Crystal	Symmetry	Functional	Remark	Magnetic moment [Bohr magnetons per atom]
orthorhombic Tl2Mg3Se4	Ibam	r2SCAN+rVV10	-	0.00
orthorhombic VW4C4N	Pmm2	r2SCAN	-	0.00
tetragonal ZrVW	P-4m2	PBE	-	0.00
tetragonal Sr2NbMoO6	P4/mmm	r2SCAN	-	0.00
tetragonal SrPtGe3	I4mm	PBE	-	0.00
orthorhombic CsGeBr3 (cesium germanium bromide)	Amm2	r2SCAN	-	0.00
tetragonal LaRh4Si4	I422	r2SCAN	-	0.00
MAX-phase niobium germanium carbide	-	PBE	-	0.00
CaNbN2	R-3m	r2SCAN	-	0.00
LiMnCo4Si2	I41/amd	r2SCAN	-	0.62
monoclinic P3N3Br10	Cm	r2SCAN+D4	-	0.00
rhombohedral Pb4S3I2	R-3m	vdW-DF-cx	-	0.00
tetragonal YNi2Si2	I4/mmm	r2SCAN+rVV10	-	0.00
monoclinic Rb2AgCeF6	P21/c	r2SCAN+U	the magnetic order is undecided	0.10
tetragonal Ti8FeRh3	P4/mmm	r2SCAN	the magnetic order is undecided	0.01
trigonal Cs7FeO2	P3	r2SCAN	-	0.02